[HSE06+D3] Al2SeSCl2 (Pm): mean distance from Cl to its nearest neighbour = 2.078 Å
[HSE06+D3] PNBrCl (Cm), superlattice with a 1 + 1 repeat: mean distance from Cl to its nearest neighbour = 1.996 Å, mean distance from Br to its nearest neighbour = 2.181 Å